[r2SCAN with semicore states] amorphous InGaZnO4 quenched at 3 K/ps, O atom (bonded to 2 In and 1 Zn at 1.89 to 2.04 Å), pristine structure from quench run 1 (remark: such values missed their lab check; a learned potential made the glass): ¹⁷O NMR quadrupolar coupling parameter C_Q = 5.72 MHz